Calculated properties

r2SCAN+rVV10 gives an inhibitor layer of acetylacetone (enol) (bound by Hacac → C5H7O2* + ½ H2) on clean (110) facet of W (surface cell area 1.48 nm²) (remark: this method missed its lab check on layers' densities and losses; this form may be reached only by further steps) a reaction energy per newly adsorbed molecule as the surface density rises from 0 to 0.7 molecules/nm² of -3.42 eV, a reaction energy per newly adsorbed molecule as the surface density rises from 0.7 to 1.3 molecules/nm² of -3.41 eV, a reaction energy per newly adsorbed molecule as the surface density rises from 1.3 to 2 molecules/nm² of -3.60 eV, a reaction energy per newly adsorbed molecule as the surface density rises from 2 to 2.7 molecules/nm² of -2.60 eV and a reaction energy per newly adsorbed molecule as the surface density rises from 2.7 to 3.4 molecules/nm² of -0.14 eV. rev-vdW-DF2//r2SCAN+rVV10 predicts that an inhibitor layer of butylphosphonic acid (bound by BuPO3H2 + OH* → PC4H10O3* + H2O) on amorphous SiO2 with 4.1 OH per nm² (1.45 nm² cell) (remark: r2SCAN+rVV10 missed its lab check on layers' densities and losses; one patch of a glass that a learned potential made; the reference surface relaxed to a lower form; the slab has a lower form) has a reaction energy per newly adsorbed molecule as the surface density rises from 0 to 0.7 molecules/nm² of -0.92 eV, a reaction energy per newly adsorbed molecule as the surface density rises from 0.7 to 1.4 molecules/nm² of -0.46 eV, a reaction energy per newly adsorbed molecule as the surface density rises from 1.4 to 2.1 molecules/nm² of -0.48 eV, a reaction energy per newly adsorbed molecule as the surface density rises from 2.1 to 2.8 molecules/nm² of -0.87 eV, a reaction energy per newly adsorbed molecule as the surface density rises from 2.8 to 3.4 molecules/nm² of -0.55 eV and a reaction energy per newly adsorbed molecule as the surface density rises from 3.4 to 4.1 molecules/nm² of 0.45 eV. optB88-vdW on rev-vdW-DF2 geometries predicts that an ordered monolayer of the thiol C11H24OS (R-SH → RS* + H*, R = 11-hydroxyundecyl, H* on a surface anion) on bare (0001) surface of α-Al2O3 (remark: not checked against measurements; a small difference, which magnifies errors) has an incremental reaction energy per added molecule (2.56 → 3.41 nm⁻², negative if exothermic) of -3.0 eV and an incremental reaction energy per added molecule (3.41 → 5.11 nm⁻², negative if exothermic) of -2.8 eV. r2SCAN+rVV10 on rev-vdW-DF2 geometries predicts that an ordered monolayer of the sulfonic acid C12H26O3S (R-SO3H → RSO3* + ½ H2, R = dodecyl) on clean Mo(110) single-crystal surface (remark: not checked against measurements; a small difference, which magnifies errors) has an incremental reaction energy per added molecule (3.58 → 4.09 nm⁻², negative if exothermic) of -4.0 eV and an incremental reaction energy per added molecule (4.09 → 4.77 nm⁻², negative if exothermic) of -4.2 eV. BEEF-vdW on rev-vdW-DF2 geometries gives an ordered monolayer of the phosphonic acid C10H6F17O3P (R-PO(OH)2 → RPO3H* + ½ H2, R = 1H,1H,2H,2H-perfluorodecyl) on clean Cu(111) single-crystal surface (remark: not checked against measurements; a small difference, which magnifies errors) an incremental reaction energy per added molecule (2.60 → 3.04 nm⁻², negative if exothermic) of -3.7 eV and an incremental reaction energy per added molecule (3.04 → 3.64 nm⁻², negative if exothermic) of -2.4 eV. optB88-vdW on rev-vdW-DF2 geometries predicts that an ordered monolayer of the sulfonic acid C18H38O3S (R-SO3H → RSO3* + ½ H2, R = octadecyl) on clean Ru(0001) single-crystal surface (remark: not checked against measurements; a small difference, which magnifies errors) has an incremental reaction energy per added molecule (3.17 → 3.97 nm⁻², negative if exothermic) of -4.5 eV and an incremental reaction energy per added molecule (3.97 → 4.54 nm⁻², negative if exothermic) of -4.0 eV. r2SCAN+rVV10 on rev-vdW-DF2 geometries predicts that an ordered monolayer of the sulfonic acid C12H26O3S (R-SO3H → RSO3* + H*, R = dodecyl, H* on a surface anion) on bare monoclinic HfO2(001) (remark: not checked against measurements; a small difference, which magnifies errors; at one density or more, includes a rearrangement of the surface) has an incremental reaction energy per added molecule (2.53 → 3.79 nm⁻², negative if exothermic) of -4.0 eV. optB88-vdW on rev-vdW-DF2 geometries gives an ordered monolayer of the amine C6H7N (R-NH2 → RNH2*, R = phenyl) on adsorbate-free monoclinic WO3(001) surface (remark: not checked against measurements; a small difference, which magnifies errors) an incremental reaction energy per added molecule (1.84 → 3.69 nm⁻², negative if exothermic) of -1.8 eV.